Computed values

Fe2SrBaO6 (P4/mmm), UUD spin structure
functional: SCAN+rVV10
remark: doubtful
energy relative to the parallel start: 29.09 meV per Fe atom